First-principles data

With DFT-PBE, we obtain for Li3Zn (Fm-3m) a lowest Γ-point phonon frequency excluding acoustic modes (imaginary reported as negative) of 173.2 cm-1.
With MACE-MPA-0 (machine-learned potential), we obtain for orthorhombic PtNiGeSi (Pmc2₁) a lowest Γ-point phonon frequency excluding acoustic modes (imaginary reported as negative) of 76.11 cm-1.
Calculations on Cd3MgZn2O6 (P31m) (+1% uniaxial strain along [11-20], other dimensions held) with DFT-r2SCAN yield a lowest Γ-point phonon frequency excluding acoustic modes (imaginary reported as negative) of 73.34 cm-1.
Calculations on cubic GeSi₇ (P4̄3m) (uniaxially strained by +2% along [111]) with GFN1-xTB (tight binding) yield a lowest Γ-point phonon frequency excluding acoustic modes (imaginary reported as negative) of 101.6 cm-1.
With PET-OMat-S (machine-learned potential), we obtain for Fe3Ni2 (Fmmm) a lowest Γ-point phonon frequency excluding acoustic modes (imaginary reported as negative) of 91.82 cm-1.
With DFT-PBE, we obtain for zinc-blende InP (F-43m) (+2% biaxial strain in the (001) plane) a lowest Γ-point phonon frequency excluding acoustic modes (imaginary reported as negative) of 275.2 cm-1.
With PBE+D3(BJ), we obtain for orthorhombic Mg₃GeO₄ (Cmmm) a lowest Γ-point phonon frequency excluding acoustic modes (imaginary reported as negative) of 67.41 cm-1.
With MACE-MPA-0 (machine-learned potential), we obtain for tetragonal RuPdGeSi (P4mm) a lowest Γ-point phonon frequency excluding acoustic modes (imaginary reported as negative) of -32.11 cm-1.
With DFT-PBE, we obtain for matlockite-type BaFCl (biaxial ε∥ = +2.4%, (001) plane) a lowest Γ-point phonon frequency excluding acoustic modes (imaginary reported as negative) of 75.93 cm-1, an average high-frequency dielectric constant of 2.893, a n_avg (long-wavelength limit, mean over directions) of 1.701 and a birefringence (ne − no) of -0.002. Experiment gives unstrained BaFCl (tetragonal, P4/nmm) a refractive index of 1.64 (at 589 nm, single index listed).
Calculations on natrite (sodium carbonate) (uniaxially strained by +3% along [001]) with DFT-PBEsol yield a lowest Γ-point phonon frequency excluding acoustic modes (imaginary reported as negative) of -73.04 cm-1, an average high-frequency dielectric constant of 2.361 and a n_avg (long-wavelength limit, mean over directions) of 1.536. When unstrained Na2CO3 (C2/m) is measured, the refractive index is 1.535 (powder).
Calculations on a two-dimensional crystal of zirconium monochloride (strained +1.6% along both in-plane axes) with DFT (LDA) yield a lowest Γ-point phonon frequency excluding acoustic modes (imaginary reported as negative) of 86.74 cm-1.
With DFT-PBEsol, we obtain for trigonal MgCd₂ZnS₄ (P3m1) (biaxial ε∥ = +1.5%, (0001) plane) a lowest Γ-point phonon frequency excluding acoustic modes (imaginary reported as negative) of 35.87 cm-1, an average high-frequency dielectric constant of 5.608 and a n_avg (long-wavelength limit, mean over directions) of 2.368.